Computed values

Calculations on a (010) slab of orthorhombic hafnium palladium silicide (HfPdSi) (#62) (7.7-Å-thick slab) with r2SCAN meta-GGA yield a computed band gap of 0.00 eV.

With r2SCAN meta-GGA, we obtain for a neutral silicon vacancy defect (next to 2 Si and 6 Zr) in C49 zirconium disilicide (30-atom simulation cell, Si-rich chemical potentials) a formation energy of 1.03 eV.

Calculations on a freestanding sheet of rhombohedral In2SeS (#160) (N = 2 layers) with PBE+D3(BJ) yield a mean distance to the nearest neighbour of 2.593 Å, a height between the outermost atoms of 13.48 Å and a mean spacing of the layers of 8.205 Å.

With GGA-PBEsol, we obtain for a neutral N vacancy in Al2NP (R3m) (28-atom cell) (remark: doubtful: the moment doesn't fit the electron count, so bands are partly filled on this k-mesh) a net spin moment of the cell of 0.778 μB and a largest spin moment on one atom of 0.031 μB.

With GGA-PBEsol, we obtain for a (110) slab of cubic AuLiGa intermetallic (#216) (10.6-Å-thick slab) a mean distance to the nearest neighbour of 2.548 Å, a distance between the film's outermost nuclei of 9.074 Å and a shortest distance between two atoms of 2.493 Å.

With PET-OMat-S (machine-learned potential), we obtain for Sn2Si3C4Ge (P3m1) a volume of 14.7 Å³ per atom.

Calculations on CaAgAs (P-62m) with GGA-PBEsol yield a highest zone-centre vibration of the computed cell of 238.3 cm⁻¹.

Calculations on monoclinic indium thallium gallium selenide (InTl2GaSe4) (#10) with MACE-MPA-0 (machine-learned potential) yield a formation energy of -0.46 eV per atom.

With PBE+D3(BJ), we obtain for PdTa2S4Te2 (Cm) a density of 7.512 g/cm³, a mean distance to the nearest neighbour of 2.488 Å, a lattice constant a of 12.43 Å, a lattice constant b of 3.262 Å, a lattice constant c of 10.56 Å and a β of the conventional cell of 118.4 °.

Calculations on PtNiSi2 (Pmn21) with PW91 yield a density of states within about 0.2 eV of the Fermi level of 0.292 states/eV per atom.

With GGA-PBE, we obtain for the (010) surface of NbMnB2 (Amm2) (6.4 Å film) a net magnetic moment of 0.38 μB per atom.

With GGA-PBEsol, we obtain for a (11-20) slab of hexagonal zirconium molybdenum nitride (ZrMoN2) (#187) (8.8-Å-thick slab) a mean distance to the nearest neighbour of 2.105 Å, a distance between the film's outermost nuclei of 7.578 Å and a shortest distance between two atoms of 1.985 Å.

Calculations on rhombohedral InGaAsSb (#160) with PET-OMat-S (machine-learned potential) yield a volume of 30.2 Å³ per atom.

With DFT-LDA, we obtain for WO3 (P4/nmm) a computed band gap of 0.50 eV. Experimentally, WO3 (P21/c) has a band gap of 2.7 eV (n-type).

Calculations on a (11-20)-oriented film of CoPt intermetallic (~8 Å thick ({110} of the parent cubic lattice), outermost Co replaced by Ir) with DFT-LDA yield a net magnetic moment of 0.78 μB per atom.

With GGA-PBE, we obtain for the tetragonal SrZnPF(100) surface (#129) (6.1-Å-thick slab) a computed band gap of 0.76 eV.